Sr3CuFe2O8 (Pmm2, no. 25) by HSE06 hybrid DFT => largest sphere-integrated Fe moment magnitude 3.55 μB, largest sphere-integrated Cu moment magnitude 0.42 μB